Calculated properties

According to DFT (LDA), hexagonal Cu2BiBr in P-6m2 has a volume of 19 Å³/atom.